First-principles data

At the r2SCAN level, a 2D form of alpha-PtO₂ (space group P-3m1) (2 layers) shows an electron affinity (EA) of 5.43 eV.
At the PBE+D4 level, a 2D form of ordered Mg₀.₅Cd₀.₅I₂ shows an electron affinity (EA) of 4.07 eV.
According to PBE, a (100)-oriented surface of BaLaGaO₄ (space group I4mm) (7.9 Å film) has an electron affinity (EA) of 2.30 eV.
According to PBE, a (11-20)-oriented surface of AlBNP (space group P3m1) (9.5 Å film) has an electron affinity (EA) of 3.43 eV.